Simulation summary

compound & symmetry & case & theory & remark & quadrupole coupling eQVzz/h of ⁹⁵Mo [MHz] \\
\hline
tetragonal SrTiO3 & I4/mcm & Mo on Ti's site, charge -1, spin 3/2, about C4h symmetry, nucleus: Mo with 6 O at 2.02 Å, part of the defect and with the most spin & DD-PBE0 on HSE06 geometries & not checked against measurements; some of the distortion may be the host's own & -0.07 \\
cubic In2O3 & - & complex of indium-site aluminum and indium-site molybdenum (AlIn–MoIn), charge +2, spin 1/2, on the In site with 6 O at a mean 2.18 Å and the In site with 6 O at a mean 2.19 Å, about C1 symmetry, nucleus: Mo with 6 O at 1.81 to 2.24 Å, part of the defect and with the most spin & DD-PBE0 on HSE06 geometries & not checked against measurements & -2.10 \\
α-Al2O3 & R-3c & molybdenum in an interstitial position (Mo(i)), charge +2, spin 1, about S6 symmetry, nucleus: Mo with 6 O at 2.07 Å and 2 Al at 2.30 Å, part of the defect and with the most spin & r²SCAN on HSE06 geometries & not checked against measurements & 1.23 \\